r²SCAN gives NbNi2 (P6/mmm) (remark: doubtful) a lowest optical phonon at the zone centre (negative if imaginary) of -25.36 cm⁻¹. LDA predicts that tetragonal Mg2NF (#141) has a computed band gap of 2.18 eV. r²SCAN gives Lu2OSeF2 (R-3m) (+2% biaxial strain in the (11-20) plane, other dimensions held) a mean distance to the nearest neighbour of 2.357 Å, a shortest distance from F to its first shell of neighbours of 2.237 Å and a longest distance from F to its first shell of neighbours of 2.551 Å. r²SCAN+SOC gives tetragonal Cu2Pt4Sc2B (#139) a formation energy of -0.75 eV per atom.